Task: estimate the PBEsol result for orthorhombic NbRuNiCu in Pmmm, #47.
Answer: isotropic Poisson ratio (VRH) 0.306, longitudinal sound velocity vl (polycrystalline) 6.103 km s⁻¹, aggregate shear-wave velocity VS 3.228 km s⁻¹ and θD from elastic constants 456.7 K

Task: estimate the HSE06 result for cubic Sn4O in Pm-3m, #221.
Answer: isotropic Poisson ratio (VRH) 0.390, longitudinal sound velocity vl (polycrystalline) 3.452 km s⁻¹, aggregate shear-wave velocity VS 1.467 km s⁻¹ and θD from elastic constants 173.3 K

Task: estimate the PBEsol result for A15 Nb3Ir.
Answer: isotropic Poisson ratio (VRH) 0.304, longitudinal sound velocity vl (polycrystalline) 5.740 km s⁻¹, aggregate shear-wave velocity VS 3.048 km s⁻¹ and θD from elastic constants 397.1 K
When Nb3Ir (Pm-3n) is measured, the Debye temperature is 377 K (A15).

Q: What does PBEsol give for cubic RbKNaAs in F-43m, #216 (remark: doubtful)?
A: The isotropic Poisson ratio (VRH) is 0.331, the aggregate shear-wave velocity VS is 1.496 km s⁻¹ and the θD from elastic constants is 161.6 K.

Q: What does vdW-DF2 give for monoclinic Sn4Te4SeS in P2/m, #10?
A: The isotropic Poisson ratio (VRH) is 0.415.

Task: estimate the PBEsol result for cubic Ba2YAuO6 in Fm-3m, #225.
Answer: isotropic Poisson ratio (VRH) 0.269, longitudinal sound velocity vl (polycrystalline) 5.725 km s⁻¹, aggregate shear-wave velocity VS 3.221 km s⁻¹ and θD from elastic constants 438.0 K

Q: What does PBEsol give for cubic Sc6TaSbO2 in Fm-3m, #225?
A: The isotropic Poisson ratio (VRH) is 0.299, the longitudinal sound velocity vl (polycrystalline) is 5.556 km s⁻¹, the aggregate shear-wave velocity VS is 2.975 km s⁻¹ and the θD from elastic constants is 385.7 K.

Task: estimate the PBEsol result for cubic V6GeAs in Pm-3, #200.
Answer: isotropic Poisson ratio (VRH) 0.296, longitudinal sound velocity vl (polycrystalline) 6.800 km s⁻¹, aggregate shear-wave velocity VS 3.663 km s⁻¹ and θD from elastic constants 519.3 K

Task: estimate the PBEsol result for cubic Tl4As3Bi in P-43m, #215.
Answer: isotropic Poisson ratio (VRH) 0.352, longitudinal sound velocity vl (polycrystalline) 2.718 km s⁻¹, aggregate shear-wave velocity VS 1.298 km s⁻¹ and θD from elastic constants 135.9 K

Q: What does rVV10 give for TaCr2S6 in C2/m?
A: The isotropic Poisson ratio (VRH) is 0.251.

Q: What does PBEsol give for TaNb6Zn in Pm-3?
A: The isotropic Poisson ratio (VRH) is 0.356, the longitudinal sound velocity vl (polycrystalline) is 5.150 km s⁻¹, the aggregate shear-wave velocity VS is 2.437 km s⁻¹ and the θD from elastic constants is 315.6 K.

Q: What does HSEsol give for cubic ZrRuFeSn in F-43m, #216?
A: The isotropic Poisson ratio (VRH) is 0.244, the longitudinal sound velocity vl (polycrystalline) is 6.258 km s⁻¹, the aggregate shear-wave velocity VS is 3.640 km s⁻¹ and the θD from elastic constants is 483.5 K.